{"compound": "Ge3C", "space_group": "No. 156", "system": "(11-20) slab, 7.3-Å-thick slab", "method": "GGA-PBE", "conduction band minimum below the vacuum level [eV]": 4.3}